Computed values

With r²SCAN, we obtain for iridium (Fm-3m) (under a constant hydrostatic pressure of 8 GPa, in tension along [100], other stresses relaxed, stress and strain counted from the hydrostatic state) (remark: past the first instability in r2SCAN) a deformation enthalpy at 12.5% elongation of 290.0 meV/atom, a deformation enthalpy at 15% elongation of 392.8 meV/atom, a deformation enthalpy at 17.5% elongation of 501.1 meV/atom, a deformation enthalpy at 20% elongation of 612.3 meV/atom, a deformation enthalpy at 22.5% elongation of 724.3 meV/atom and a deformation enthalpy at 25% elongation of 836.1 meV/atom. With r²SCAN, we obtain for germanium (Fd-3m) (under a constant hydrostatic tension of 2 GPa, in tension along [100], other stresses relaxed, stress and strain counted from the hydrostatic state) a deformation enthalpy at 30% elongation of 469.3 meV/atom and a deformation enthalpy at 32.5% elongation of 522.8 meV/atom. With r²SCAN, we obtain for gallium mononitride (P6_3mc) (wurtzite structure, under a constant hydrostatic pressure of 4 GPa, in shear on (0001) along [1-100], other stresses relaxed, stress and strain counted from the hydrostatic state) a strain enthalpy at 1.4% shear strain of 0.7 meV/atom, a strain enthalpy at 3.5% shear strain of 4.1 meV/atom, a strain enthalpy at 7% shear strain of 16.4 meV/atom, a strain enthalpy at 10.5% shear strain of 36.7 meV/atom, a strain enthalpy at 14% shear strain of 64.4 meV/atom and a strain enthalpy at 17.5% shear strain of 98.8 meV/atom. With r²SCAN, we obtain for carbon (Fd-3m) (under a constant hydrostatic tension of 2 GPa, in tension along [100], other stresses relaxed, stress and strain counted from the hydrostatic state) a deformation enthalpy at 30% elongation of 1317.8 meV/atom, a deformation enthalpy at 32.5% elongation of 1504.8 meV/atom, a deformation enthalpy at 35% elongation of 1696.8 meV/atom, a deformation enthalpy at 37.5% elongation of 1892.3 meV/atom, a deformation enthalpy at 40% elongation of 2089.3 meV/atom and a deformation enthalpy at 42.5% elongation of 2285.4 meV/atom. Calculations on cobalt disilicide (Fm-3m) (fluorite-type structure, under a constant hydrostatic tension of 2 GPa, in tension along [100], other stresses relaxed, stress and strain counted from the hydrostatic state) with r²SCAN (remark: run without spin, though a magnetic state lies lower at the highest stress; past the first instability in r2SCAN) yield a deformation enthalpy at 45% elongation of 657.5 meV/atom, a deformation enthalpy at 47.5% elongation of 720.9 meV/atom, a deformation enthalpy at 50% elongation of 785.1 meV/atom, a deformation enthalpy at 52.5% elongation of 849.9 meV/atom, a deformation enthalpy at 55% elongation of 914.8 meV/atom and a deformation enthalpy at 57.5% elongation of 979.8 meV/atom. With r²SCAN, we obtain for indium monophosphide (F-43m) (under a constant hydrostatic pressure of 8 GPa, in tension along [111], other stresses relaxed, stress and strain counted from the hydrostatic state) a deformation enthalpy at 15% elongation of 195.7 meV/atom, a deformation enthalpy at 17.5% elongation of 261.0 meV/atom, a deformation enthalpy at 20% elongation of 331.9 meV/atom, a deformation enthalpy at 22.5% elongation of 406.0 meV/atom, a deformation enthalpy at 23.8% elongation of 443.4 meV/atom and a deformation enthalpy at 25% elongation of 480.9 meV/atom. Calculations on Al (Fm-3m) (under a constant hydrostatic tension of 2 GPa, in tension along [111], other stresses relaxed, stress and strain counted from the hydrostatic state) with r²SCAN yield a deformation enthalpy at 15% elongation of 85.4 meV/atom. Calculations on molybdenum (Im-3m) (under a constant hydrostatic pressure of 4 GPa, in tension along [100], other stresses relaxed, stress and strain counted from the hydrostatic state) with r²SCAN yield a deformation enthalpy at 1% elongation of 2.0 meV/atom, a deformation enthalpy at 2.5% elongation of 12.0 meV/atom, a deformation enthalpy at 5% elongation of 46.1 meV/atom, a deformation enthalpy at 7.5% elongation of 98.1 meV/atom, a deformation enthalpy at 10% elongation of 163.0 meV/atom and a deformation enthalpy at 12.5% elongation of 235.2 meV/atom. Calculations on tantalum(III) nitride (P-6m2) (WC-type structure, under a constant hydrostatic tension of 2 GPa, in shear on (0001) along [1-100], other stresses relaxed, stress and strain counted from the hydrostatic state) with r²SCAN yield a strain enthalpy at 1.4% shear strain of 1.6 meV/atom, a strain enthalpy at 3.5% shear strain of 10.1 meV/atom, a strain enthalpy at 7% shear strain of 40.0 meV/atom, a strain enthalpy at 10.5% shear strain of 87.4 meV/atom, a strain enthalpy at 12.2% shear strain of 116.3 meV/atom and a strain enthalpy at 14% shear strain of 147.6 meV/atom. With r²SCAN, we obtain for GaAs (F-43m) (under a constant hydrostatic pressure of 8 GPa, in tension along [100], other stresses relaxed, stress and strain counted from the hydrostatic state) a deformation enthalpy at 1% elongation of 0.6 meV/atom, a deformation enthalpy at 2.5% elongation of 3.8 meV/atom, a deformation enthalpy at 5% elongation of 15.6 meV/atom, a deformation enthalpy at 7.5% elongation of 35.6 meV/atom, a deformation enthalpy at 10% elongation of 64.1 meV/atom and a deformation enthalpy at 12.5% elongation of 101.1 meV/atom. Calculations on NiAl (Pm-3m) (under a constant hydrostatic pressure of 4 GPa, in tension along [111], other stresses relaxed, stress and strain counted from the hydrostatic state) with r²SCAN (remark: past the first instability in r2SCAN) yield a deformation enthalpy at 30% elongation of 446.9 meV/atom and a deformation enthalpy at 32.5% elongation of 490.5 meV/atom. With r²SCAN, we obtain for elemental tantalum (Im-3m) (under a constant hydrostatic pressure of 8 GPa, in tension along [111], other stresses relaxed, stress and strain counted from the hydrostatic state) a deformation enthalpy at 1% elongation of 1.2 meV/atom, a deformation enthalpy at 2.5% elongation of 7.3 meV/atom, a deformation enthalpy at 5% elongation of 28.4 meV/atom, a deformation enthalpy at 7.5% elongation of 59.6 meV/atom, a deformation enthalpy at 8.8% elongation of 76.7 meV/atom and a deformation enthalpy at 10% elongation of 93.7 meV/atom. Calculations on TiN (Fm-3m) (under a constant hydrostatic pressure of 4 GPa, in shear on (110) along [1-10], other stresses relaxed, stress and strain counted from the hydrostatic state) with r²SCAN (remark: past the first instability in r2SCAN) yield a strain enthalpy at 14% shear strain of 135.0 meV/atom, a strain enthalpy at 17.5% shear strain of 198.9 meV/atom, a strain enthalpy at 21% shear strain of 265.6 meV/atom, a strain enthalpy at 24.5% shear strain of 332.1 meV/atom and a strain enthalpy at 28% shear strain of 396.6 meV/atom. With r²SCAN, we obtain for ruthenium monoaluminide (Pm-3m) (under a constant hydrostatic tension of 2 GPa, in tension along [100], other stresses relaxed, stress and strain counted from the hydrostatic state) a deformation enthalpy at 1% elongation of 0.9 meV/atom, a deformation enthalpy at 2.5% elongation of 5.7 meV/atom, a deformation enthalpy at 5% elongation of 22.1 meV/atom, a deformation enthalpy at 7.5% elongation of 47.5 meV/atom, a deformation enthalpy at 10% elongation of 80.8 meV/atom and a deformation enthalpy at 12.5% elongation of 120.9 meV/atom. With r²SCAN, we obtain for Ru (P63/mmc) (under a constant hydrostatic pressure of 8 GPa, in tension along [0001], other stresses relaxed, stress and strain counted from the hydrostatic state) a deformation enthalpy at 1% elongation of 2.5 meV/atom, a deformation enthalpy at 2.5% elongation of 15.6 meV/atom, a deformation enthalpy at 5% elongation of 59.5 meV/atom and a deformation enthalpy at 7.5% elongation of 127.5 meV/atom. With r²SCAN, we obtain for elemental rhodium (Fm-3m) (under a constant hydrostatic pressure of 8 GPa, in tension along [111], other stresses relaxed, stress and strain counted from the hydrostatic state) (remark: run without spin, though a magnetic state lies lower at the highest stress) a deformation enthalpy at 1% elongation of 2.2 meV/atom, a deformation enthalpy at 2.5% elongation of 13.1 meV/atom, a deformation enthalpy at 5% elongation of 49.3 meV/atom and a deformation enthalpy at 7.5% elongation of 103.6 meV/atom.